Calculations on CaAgN [P4_2/mmc, no. 131] with DFT (PBEsol) yield an enthalpy of formation of -0.36 eV per atom.
Calculations on WNi3 [P6_3/mmc, no. 194] with DFT (LDA) yield an electronic density of states near the Fermi level (within about 0.2 eV) of 0.962 states/eV per atom.